compound  space group  case  theory  remark  formation energy from the elements [eV per atom]
NaLiNb2Br12  Pc  sheet, 1 layer  DFT-PBE  doubtful: it includes the strain energy of another functional's geometry  -1.1